Calculated properties

When wurtzite-structure ZnO with 8.33% cation-site occupancy by lanthanum and 4.17% charge-compensating metal-site vacancies (no applied stress, one quasirandom Zn42La4O48 supercell, lowest-energy route found for polarity inversion of 48 f.u., path unconstrained) is calculated with LDA (remark: not checked against measurements), the barrier height for polarization switching is 61.1 meV per formula unit.
We ran HSE06 on a defect pair of Al-site Zr and an Al monovacancy in 2H-aluminum nitride (charge -1, spin 1/2, about C1 symmetry, nucleus: Al with 4 N at 1.87 to 1.90 Å, 1.87 Å from the atom with the most spin) (remark: the isotropic part lacks core polarization) and found that its a_iso(²⁷Al) is -29.6 MHz and its b(²⁷Al) = (A_∥ − A_iso)/2 is 1.09 MHz.
When the H-transfer step from adsorbed CHC(O)CHC(CH)O to the Ir(100) surface, CHC(O)CHC(CH)O* → CHC(O)CC(CH)O* + H* is calculated with r²SCAN+rVV10//rev-vdW-DF2 (remark: not checked against measurements), the energy of reaction with all species adsorbed separately is -0.35 eV.
When HCOOH* → COOH* + H* on Mo(110), 1.1 C6H5CH3 per nm² precoverage (slab cell with a surface area of 1.75 nm²) is calculated with r²SCAN+rVV10//rev-vdW-DF2 (remark: the same calculation in rev-vdW-DF2 missed its lab check on clean surfaces' barriers; the barrier may be too high, as the path starts above the reactants' lowest state; any barrier to entering the layer is left out), the transition-state energy relative to the gas-phase reactant is -1.57 eV.
We ran PBEsol on a single Co atom adsorbed at an A-type, square-microfaceted step of Ru(0001) and found that its energy at the lower step edge relative to the terrace is -0.987 eV.
We ran HSE06 on a defect pair of Hf-site Ti and H in an interstitial position in monoclinic hafnium oxide (P21/c) (net spin moment: 0 μB for charge -1, 1 μB for charge -2, metastable defect configuration for charge -2) (remark: one charge is never the lowest (negative U); the pair isn't bound at some charges; the host also self-traps holes; such barriers missed their lab check, and real ones can be far lower) and found that its Marcus activation energy for hole capture by the defect in charge state -2 is 2.10 eV.
We ran B3LYP-D4/C-PCM on the first intermediate in the aqueous cleavage of the Si-H bond of SiH(SiH3)F-H (a cluster model of silicon) by OH⁻ (3 further explicit waters, etchant at 1 mol/L, associative path; at this point: adduct) and found that its Si–H distance to the leaving group is 1.486 Å, its internuclear separation R(Si–O) of the new bond is 1.808 Å and its entering group–reaction centre–leaving group bond angle is 89 °.
We ran PBEsol ΔSCF on r²SCAN+rVV10 geometries on a Si atom (bonded to 2 Cl, and to O of the surface) of intact adsorbed SiCl2 on SiO2(101) (α-cristobalite, OSiMe3: 2.4 nm⁻², OH: 2.4 nm⁻²) (coverage = 0.61/nm2) (remark: not checked against measurements; one of several forms of this termination; at best metastable, as a reacted form is lower) and found that its Si 2p3/2 binding energy shift relative to Si bonded to 2 Cl in gas-phase SiCl2 is -2.30 eV.
When N on O's site next to a vacancy of Mg in MgO (Fm-3m) (charge +1, spin 1, about Cs symmetry, nucleus: N with 1 O at 1.30 Å and 1 Mg at 2.17 Å, part of the defect and with the most spin) is calculated with HSE06, the ¹⁴N isotropic hyperfine coupling constant is 38.2 MHz, the ¹⁴N anisotropic hyperfine constant b (A∥ = a + 2b) is -20.4 MHz, the ¹⁴N NQCC is 2.50 MHz, the η_Q is 0.12, the Voronoi spin population of the atom is 1.401 electrons and the net s-electron spin within the atom's projector augmented-wave sphere is 0.044 electrons.
We ran HSE06 on Zn-site As in MgZn3Se4 (P-43m) (atomically ordered alloy, each species in equilibrium with its pure elemental phase) (remark: not checked against measurements) and found that its formation energy for E_F in the middle of the band gap is 3.03 eV, its lowest-formation-energy charge state at midgap is 1 e, its formation energy E_f of the defect with charge +2 for a Fermi level at the top of the valence band is 1.46 eV, its formation energy E_f of the defect with charge +1 for a Fermi level at the top of the valence band is 1.71 eV, its formation energy E_f of the defect with charge 0 for a Fermi level at the top of the valence band is 3.49 eV and its formation energy E_f of the defect with charge -1 for a Fermi level at the top of the valence band is 5.80 eV.
We ran RPBE//r²SCAN+rVV10 on the reaction HF(g) → HF(surface, split or whole) on rearranged form of fluorinated α-Al2O3(1-102), with terminal F and bridging F, after adsorbing 6.6 HF per nm² (1.22 nm² slab cell) (remark: not checked against measurements; a rebuilt layer, which a real surface needn't reach) and found that its cumulative average reaction energy up to this coverage, starting from zero is -0.72 eV and its mean energy change of the reaction on going from 4.9 nm⁻² to this coverage is -0.44 eV.
When a freestanding (101)-oriented tetragonal Hf0.5Zr0.5O2 (P42/nmc) thin film with a thickness of 6 cation layers (indexed on a 3.6 × 3.6 × 5.2 Å cell, Hf and Zr in alternate planes, with 2 H2O taken up on each face, doped with 2 Gd for Hf and 1 O vacancy per 45 Å² cell, dopants in the middle layers) is calculated with LDA on r²SCAN+rVV10 geometries (remark: not checked against measurements), the energy to dissolve cubic bixbyite Gd2O3 in the host and precipitate monoclinic HfO2 is -0.442 eV per Gd.
When substitutional Si on the Mo site in amorphous Mo2C (mean value over the sites sampled) is calculated with RPBE on r²SCAN geometries (remark: not checked against measurements; a learned potential made the glass; some hops differ from the host atom's; sites were chosen for an easy hop of the host's atom), the binding energy of the solute–V_Mo pair at neighbouring sites (positive = bound) is 0.15 eV.
When sulfur-doped cubic BN (space group F-43m), 3.12% N-site substitution, 2.7×10²¹ cm⁻³ (periodic neutral impurities, r2SCAN lattice of the undoped host, spin-orbit coupling neglected) is calculated with TASK on r²SCAN geometries (remark: the same calculation in HSE06 missed its lab check), the optical mass m_opt of the unperturbed host bands filled to the same electron concentration is 0.420 m_e and the unscreened plasma frequency ħω_p (rigid-band model of the undoped host, same electron density) is 2.95 eV.
When an O atom (neighbours Ga at 1.98 Å (which has 4 O), In at 2.15 Å (5 O), In at 2.22 Å (5 O), In at 2.27 Å (5 O); 2.7 Å from the defect) at an O vacancy (charge 0; the missing O was bonded to 4 In; nearest metals In at 1.5 Å, In at 2.2 Å, In at 2.2 Å, In at 2.5 Å and In at 3.7 Å) in a-InGaO (In:Ga = 3:1) is calculated with HSE06 on r²SCAN geometries (remark: such values missed their lab check; a learned potential made the glass), the nuclear quadrupole coupling constant C_Q of ¹⁷O is 2.40 MHz and the asymmetry parameter η of the electric field gradient tensor is 0.14.
When an extra Si atom in amorphous Ni50Ta50 (relaxed from the largest voids, mean over sites) is calculated with PBEsol on r²SCAN geometries (remark: the same calculation in r2SCAN missed its lab check; a learned potential made the glass; other atoms move most in some hops; single hops understate the barrier to diffusion), the migration barrier of the lowest-energy single hop, relative to its starting site is 1.13 eV.